Simulation summary

[hybrid DFT (HSE06)] ScRh3 (Pm-3m, no. 221), (111) surface plane, 9.0 Å film: work function Φ = 4.02 eV
[rVV10] HfTaTi2Se8 (Cm, no. 8), neutral H at an interstitial site (H_i), 36-atom cell, from the pure elements: E_form = 0.90 eV
[vdW-DF] AuAgF6 (P312, no. 149), neutral F vacancy (V_F), 24-atom cell: total spin magnetic moment of the cell = 1 μ_B, maximum local spin moment = 0.422 μ_B
[PBEsol+DMFT] Nb4NiInC2 (P-6m2, no. 187): maximum PM-phase persistent d-shell moment = 0.092 μ_B, maximum equal-time d-shell moment = 1.703 μ_B
[DFT (PBEsol)] Cs3Cd3SCl5Br3 (Cm), far pair: pair interaction energy E_int (negative values indicate attraction) = -0.846 eV
[r2SCAN+D3(BJ)-ATM] Ag2CuTiS4 (I-42m, no. 121), neutral Ag vacancy (V_Ag), 40-atom cell (remark: doubtful: the average over energy may be far from the value at the Fermi level itself, and can even change the other way): density of states within about 0.4 eV of the Fermi energy = 0.589 states/eV per atom
[HSE12] cesium dibromoiodate(I) (CsIBr2) (R-3m, no. 166), (10-10) surface plane, 11.1 Å film: theoretical band gap E_g = 3.34 eV
[r2SCAN+D3(BJ)-ATM] CsClF2 (C2/m, no. 12), neutral F vacancy (V_F), 32-atom cell: total spin magnetic moment of the cell = 1 μ_B, maximum local spin moment = 0.466 μ_B
[HSE12s] Ta2AgF12 (P-1, no. 2), 2D sheet, 1 layer: density of states within about 0.2 eV of the Fermi energy = 0.375 states/eV per atom
[EAM (force field)] FeCoPt4Ni2 (I4/mmm, no. 139): minimum optical phonon frequency ω_min at the Γ point (imaginary modes negative) = 78.80 1/cm
[DFT (PBEsol)] NaSr3Sb2H (Immm, no. 71), (100) surface plane, 9.4 Å film: E_surf = 0.81 J/m^2
[DFT (r2SCAN)] TiMnIrSn (F-43m, no. 216): hole effective mass (harmonic mean over directions) = 0.360 m_e
[DFT (PBEsol)] MgZr2Rh (P4mm, no. 99), neutral Zr vacancy (V_Zr) (4-fold site), 32-atom cell: density of states within about 0.4 eV of the Fermi energy = 0.736 states/eV per atom
[r2SCAN+rVV10] BaPd2P4 (I4/mmm, no. 139), (100) surface plane, 10.2 Å film: density of states within about 0.2 eV of the Fermi energy = 0.202 states/eV per atom
[BLYP] BaAu11Zn (C2/m, no. 12), In replacing Au (In_Au) (next to 8 Au and 2 Zn), 4.55% In: density of states within about 0.4 eV of the Fermi energy = 0.284 states/eV per atom
[DFT (r2SCAN)] Co5Pd2Ni (R3m, no. 160), Al replacing Co (Al_Co) (site 2 of 5), 5% Al: density of states within about 0.4 eV of the Fermi energy = 0.952 states/eV per atom, DOS spin polarization near E_F = -68.00 %, maximum local spin moment = 1.954 μ_B